Task: estimate the r2SCAN+rVV10 with HSE06 band edges result for P at the Si position (P_{Si}) in GeSiSe3 in #12.
Answer: (+1/-1) charge transition level above the VBM 0.58 eV and (+1/-1) charge transition level below the CBM 0.97 eV

Task: estimate the r2SCAN+rVV10 result for a (40-1) slab of BiInS in #12 (Bi-terminated, with InS beneath).
Answer: E_surf 0.4 J/m^2

Task: estimate the r2SCAN result for a (10-14) slab of DyZnPO in #166 (ZnO-terminated, with P beneath).
Answer: out-of-plane displacement of outer oxygen atoms (positive away from the slab centre) -0.27 angstrom and out-of-plane displacement of outer zinc atoms (positive away from the slab centre) -0.34 angstrom

Task: estimate the r2SCAN+rVV10 result for a dilute S solute in antiperovskite Ba3SnO in Pm-3m (remark: it replaces O; with a chemical potential of -6.01 eV for the replaced atom).
Answer: solution energy relative to the elemental solute -3.78 eV

Task: estimate the r2SCAN result for P on N's site next to S on N's site in wurtzite GaN in P63mc.
Answer: binding energy of the complex (P_{N}^{0} + S_{N}^{+1} ⇌ (P_{N}-S_{N})^{+1}, positive = bound) -0.03 eV

Q: What does HSE06 give for a (100) slab of Ag2SnTe2S in #36 (Te-terminated, with Ag beneath, from the bulk band edges)?
A: The conduction band minimum below the vacuum level is 4.7 eV.

Q: What does r2SCAN+rVV10 with HSE06 band edges give for Br at the Te position (Br_{Te}) in TiGeTe6 in #12 (Wyckoff position 4i (0.35, 0, 0.98), at the chemical potential limit that most favours the defect) (remark: further charges may be stable)?
A: The charge-state +1 formation energy (E_F at the VB maximum) is 0.31 eV, the charge-state -1 formation energy (E_F at the VB maximum) is 1.39 eV and the charge-state -3 formation energy (E_F at the VB maximum) is 2.54 eV.

Q: What does r2SCAN give for a (001) slab of LaPt3Ga4 in #123 (terminated by half a layer of La, with Pt beneath)?
A: The vacuum work function is 2.2 eV.